DFT results

Compound, Case, Functional, Remark, "Transition-state destabilisation relative to the clean surface, both energies referenced to the gas (positive = less stable) [eV]"
reaction Ru(cymene)(chd)* + O* → Ru(cyclo[C(C(CH3)2)CHCHC(CH3)CHCH])(chd)* + OH* on Ru(0001) precovered with 5.0 O per nm², "1.59 nm² cell, chd: 1,3-cyclohexadiene, cymene: p-cymene", RPBE//rev-vdW-DF2, the clean surface's cell may differ in width, 0.98
the reaction H2O* → OH* + H* on Ir(111) precovered with 1.9 hfac per nm², "1.61 nm² cell, hfac: hexafluoroacetylacetonate", r²SCAN+rVV10//rev-vdW-DF2, "the same calculation in rev-vdW-DF2 missed its lab check on clean surfaces' barriers; the layer rearranges into a higher form than its reference, and a lower one may exist; the clean surface's cell may differ in width", -0.19
reaction of adsorbed RhCl3 with adsorbed B to give adsorbed RhCl2 and adsorbed BCl on Rh(111) pre-covered with 23.8 B atoms per nm², surface cell area 1.01 nm², RPBE//rev-vdW-DF2, "the layer has a lower arrangement that the search missed; the barrier may be too high, as the path starts above the reactants' lowest state; the surface itself rearranges; the layer rearranges into a lower form than its reference; the clean surface's value is doubtful", -0.93
surface reaction CO2* → CO* + O* over Si-terminated Mo3Si(110) with a preadsorbed O density of 17.0 per nm², surface cell area 1.35 nm², r²SCAN+rVV10//rev-vdW-DF2, "the same calculation in rev-vdW-DF2 missed its lab check on clean surfaces' barriers; the layer has a lower arrangement that the search missed; the surface itself rearranges; counts from the reactant's rearranged layer; the top may be too high, as its layer is in a higher form than the reactant's; the search may have missed a lower arrangement of the layer; may include a further rebuilding of the surface; it binds differently on the clean surface", 1.47
reaction RuCp2* → Ru(cyclo[CCHCHCHCH])(Cp)* + H* on Al-terminated RuAl(100) precovered with 16.1 H per nm², surface cell area 1.61 nm², r²SCAN+rVV10//rev-vdW-DF2, "the same calculation in rev-vdW-DF2 missed its lab check on clean surfaces' barriers; the barrier may be too high, as the path starts above the reactants' lowest state; the barrier may be too low, as DFT didn't follow the whole path; it binds differently on the clean surface", -1.38
the reaction CH3CH2I* → CH3CHI* + H* on Mo(110) precovered with 4.5 N(CH3)2 per nm², 1.12 nm² cell, r²SCAN+rVV10//rev-vdW-DF2, "the same calculation in rev-vdW-DF2 missed its lab check on clean surfaces' barriers; the layer rearranges into a higher form than its reference, and a lower one may exist; the clean surface's value is doubtful; a reactant or product has no intact minimum; further bonds break past the saddle", 2.41
reaction Ti(N(CH3)2)3(Cp)* → Ti(N(CH3)2)2(Cp)* + N(CH3)2* on Si-terminated C54-TiSi2(111) precovered with 17.6 Ti per nm², surface cell area 1.82 nm², RPBE//rev-vdW-DF2, the surface itself rearranges; it binds differently on the clean surface, -1.36
decomposition of SiH2I2* to SiHI2* + H* over silicon-terminated TaSi2(10-12) with preadsorbed tantalum (17.7 atoms/nm²), surface cell area 1.53 nm², RPBE//rev-vdW-DF2, "the layer has a lower arrangement that the search missed; the surface itself rearranges; only an estimate, as no saddle converged; a reactant or product has no intact minimum; the clean surface's value is doubtful; it binds differently on the clean surface", -0.01